| Compound | Case | Method | Remark | net number of Ir atoms deposited per unit area per cycle at 100 °C [atoms/nm²] |
|---|---|---|---|---|
| Ir growth on Ir(211) by thermal ALD with alternating pulses of Ir(C₂H₄)₂(acac) and N₂H₄ | doses: 10 Pa for 2 s then 100 Pa for 10 s, with 5 s purges, acac: acetylacetonate | a mean-field microkinetic model on rev-vdW-DF2 (worse than guessing on published processes) | this model missed its lab check; every site acts as a step edge in the model; the model has no sink for the precursor's carbon, so any that stays limits growth; no growth of Ir, with solid C favoured; that may be false, as this functional puts deposition too far uphill | 0.00 |